Computed values

Calculations on ordered CuGa0.5Al0.5O2 (space group P-3m1) with r²SCAN (remark: doubtful: two programs disagree under PBEsol) yield a hole mass (harmonic mean over directions) of 4.147 m_e.

With AK13, we obtain for the Sr-Mn-Ga compound SrMnGa3 (space group Pm-3m) a magnetic moment of 0.00 μB/atom.

Calculations on the Fe-Co-Pt-Ni compound Fe6CoPt2Ni3 (space group P4mm) with PBEsol yield a magnetic moment of 1.71 μB/atom.

Calculations on the Sc-Cu-Zn compound ScCu2Zn (space group P4/mmm) with BEEF-vdW (remark: without LO-TO splitting) yield a highest zone-center phonon of 213 cm-1.

Calculations on the niobium vanadium silicide NbV2Si (space group Ama2) ((100) plane strained biaxially by +1%) with PET-MAD-S 1.6 (machine-learned potential) yield an energy relative to the unstrained cell of 2.393 meV/atom and a mean in-plane stress, positive in tension of 2.719 GPa.

With MACE-MPA-0 (machine-learned potential), we obtain for the barium copper oxide BaCu3O4 (space group Cmmm) (uniaxial [001] strain of +2.25%, laterally clamped) an energy relative to the unstrained cell of 1.635 meV/atom and a uniaxial stress, positive in tension of 1.453 GPa.

With HSE06, we obtain for Co6HfTaTiSi6 (space group Fmm2) a calculated band gap of 0.00 eV.

With PBEsol, we obtain for the Ru-Ni-Al compound RuNiAl2 (space group P4/mmm) a calculated band gap of 0.00 eV.